Computed values

rev-vdW-DF2 predicts that the elementary step CH$_{3}$NCH$_{2}$* → CH$_{3}$NCH* + H* on the Al-terminated (110) surface of γ-TiAl has a C-H separation at the saddle point for the dissociating bond of 1.67 angstrom, a transition-state imaginary-mode wavenumber with immobile slab atoms, sign dropped of 784 cm-1, a total net Bader charge of the adsorbed species in the TS geometry of -2.10 e and an E$_{ZPE}$(TS) − E$_{ZPE}$(IS) of -0.16 eV.
DFT (r2SCAN) predicts that a Zn atom (bonded to 4 O at 1.93 to 2.16 Å) in amorphous InGaZnO_x (In/Ga/Zn molar ratio 2/1/1) (sample 7, generated by quenching, no defect introduced) (remark: such values missed their lab check; a learned potential made the glass) has a ⁶⁷Zn NMR quadrupolar coupling parameter C_Q of 24.4 MHz and an EFG asymmetry parameter η of 0.30.
HSE06-D3(BJ)//r2SCAN+rVV10 predicts that the reaction O-H* + Sn(tBu)(NMe2)3 → O-Sn(tBu)(NMe2)2* + HNMe2 (first ligand exchange) on hydroxylated β-Ga2O3(010), with 5.8 terminal OH and 5.8 bridging OH per nm² (1.37 nm² cell) (remark: not checked against measurements; includes a rearrangement after desorption; other bonds change too) has a desorption energy of the gas-phase product of -0.10 eV.
DFT (r2SCAN) predicts that a Zn atom (bonded to 4 O; 3.19 Å from the defect) at interstitial H (charge +1; as a hydroxyl; nearest metals Zn at 2.4 Å, Zn at 2.4 Å, Zn at 2.5 Å, Ga at 2.6 Å and Ga at 2.7 Å) in amorphous gallium-zinc oxide (1:1 Ga:Zn) (remark: not checked against measurements; a learned potential made the glass; includes a lasting rearrangement of the glass; without the cell's charged background, about 0.2 eV higher per unit of positive charge; with the core hole its sign may differ) has an initial-state ΔBE(Zn 1s) vs. the Zn mean in the defect-free film of -0.11 eV and a Zn 1s binding energy shift in the initial-state approximation, relative to the same atom without the defect of 0.04 eV.
ωB97M-V//ωB97X-D3(BJ) gives gaseous BMe2(NH2) (name: aminodimethylborane) a vertical IP of 10.52 eV.
ωB97M-V//ωB97X-D3(BJ) gives the gas-phase silylation reaction TaCl$_{5}$ + SiH$_{2}$Cl$_{2}$ → Ta(SiHCl$_{2}$)Cl$_{4}$ + HCl (remark: not checked against measurements) an enthalpy of activation at 298 K (singlet pathway, from separated reactants) of 152.4 kJ mol⁻¹.
r2SCAN+rVV10 predicts that a 6-atom copper nucleus on the clean InP(110) surface (most stable structure located, not reacted with the substrate) (remark: this method missed its lab check; may include a change of the surface itself; an atom lies within the surface; rests on an intact structure that is metastable against reacting with the surface) has a per-atom energy with the bulk metal as zero of 0.89 eV, a per-atom atomization energy of the supported cluster, to free atoms and the bare surface of 3.25 eV, a fragmentation energy into adsorbed clusters of 4 and 2 atoms of -0.04 eV and a fragmentation energy into adsorbed clusters of 3 and 3 atoms of 0.53 eV.
ωB97X-D3(BJ) predicts that the gas-phase oxygen transfer RhCp + N2O → RhOCp + N2 has a Rh–O internuclear separation for the new bond in the first-listed product of 1.70 angstrom, a Rh-O Mayer BO (bond formed, product 1) of 1.71 and a charge on Rh in the first product from Hirshfeld population analysis of 0.37 e.
ωB97M-V//ωB97X-D3(BJ) gives gaseous In(tBu)3 (name: tris(tert-butyl)indium) an energy of the relaxed cation relative to the cation at the neutral geometry of -0.82 eV.
DFT (r2SCAN) gives an In atom (bonded to 5 O and 1 H; to 5 O without the defect; 1.92 Å from the defect) at an O vacancy holding one H (charge +1; as H on metal; the missing O was bonded to 1 In, 1 Ga and 1 Zn; nearest metals In at 1.9 Å, Ga at 2.3 Å, Zn at 2.4 Å, In at 2.8 Å and In at 3.4 Å) in InGaZnO$_{4}$ in the amorphous state (remark: not checked against measurements; a learned potential made the glass; without the cell's charged background, about 0.2 eV higher per unit of positive charge; with the core hole its sign may differ) an initial-state ΔBE(In 1s) vs. the In mean in the defect-free film of 0.53 eV and an In 1s binding energy shift in the initial-state approximation, relative to the same atom without the defect of 0.06 eV.
ωB97M-V/SMD//B3LYP-D4 predicts that the transition state in the aqueous cleavage of the P-O bond of PO(OH)2-OSi(OH)3 (a cluster model of phosphosilicate glass) by OH⁻ (3 further explicit waters, etchant at 1 mol/L, direct path with no adduct; at this point: P-O forms, P-O breaks and H transfer) has a Wiberg bond index of the P–O bond to the leaving group of 0.12, an IAO charge on the central P atom of 2.16 e, a partial charge on the leaving oxygen from intrinsic atomic orbital analysis of -0.91 e and a Wiberg bond index (WBI) for the incipient P–O bond of 0.07.
scalar-relativistic r2SCAN predicts that an isolated pair of neutral Ru and Te atoms (lowest electronic state found, head-on collision, by centre-of-mass energy) (remark: not checked against measurements) has a r$_{min}$(E = 1000 eV) of 0.712 angstrom and a r$_{min}$(E = 3000 eV) of 0.513 angstrom.
hybrid DFT (HSE06) gives B_Si + H near the SiO$_{2}$/Si(001) interface (3.7 Å on the silicon side of interface no. 1) (remark: one site in one model; the passivant doesn't stay bonded at the defect; its depth differs with its charge) a total spin moment in charge state -1 of 1 μ_B and a Hirshfeld spin moment of the Si atom carrying the most spin, charge state -1 of 0.47 μ_B.
harmonic transition-state theory on rev-vdW-DF2 predicts that the reaction Ir(cod)(Cp)* + O* → Ir(cyclo[CCH2CH2CHCHCH2CH2CH])(Cp)* + OH* on Ir(111) (cod: 1,5-cyclooctadiene) (remark: this method missed its lab check on barriers; a lower path, on which other bonds change too, may exist) has a log10 k$_{fwd}$ (s⁻¹ per site, unit coverages) at 200 °C of 6.3, a log10 k$_{fwd}$ (s⁻¹ per site, unit coverages) at 300 °C of 7.5, a log10 k$_{fwd}$ (s⁻¹ per site, unit coverages) at 400 °C of 8.4 and a log10 of the backward rate constant in site⁻¹ s⁻¹ at 300 °C and unit coverages of -12.0.
r2SCAN+rVV10//rev-vdW-DF2 gives the reaction Rh(CH$_{2}$CHCH$_{2}$)$_{3}$* + O* → Rh(CH$_{2}$CHCH$_{2}$)$_{2}$(CH$_{2}$CHCH)* + OH* on the Rh(111) surface (remark: this method puts whole depositions too far uphill; the slab's lower magnetic state isn't used) a reaction energy relative to isolated adsorbed species, without coadsorbate interactions of -2.34 eV.
r2SCAN with HSE06 band edges predicts that Mo on Si's site in Si2ON2 (Cmc21) (in the growth that favours it most, with chemical potentials relative to the elements of 0 eV for Mo and -1.53 eV for Si) (remark: not checked against measurements) has a charge-state +2 formation energy (E$_{F}$ at the VB maximum) of -0.62 eV, a charge-state +1 formation energy (E$_{F}$ at the VB maximum) of 0.55 eV, a charge-state 0 formation energy (E$_{F}$ at the VB maximum) of 3.09 eV, a charge-state -1 formation energy (E$_{F}$ at the VB maximum) of 8.06 eV, a charge-state -2 formation energy (E$_{F}$ at the VB maximum) of 13.46 eV and a defect formation energy at mid-gap of 3.09 eV.